## hexagonal La2O3 (P-3m1), Sc on La's site, charge +1, spin 1/2, about Cs symmetry, nucleus: La with 7 O at 2.33 to 2.71 Å, 5.25 Å from the atom with the most spin, mean of 2 alike
HSE06 results
remark: the isotropic part lacks core polarization
¹³⁹La isotropic hyperfine coupling constant: 2.10 MHz
anisotropic ¹³⁹La hyperfine coupling constant b (A∥ = a + 2b): 0.93 MHz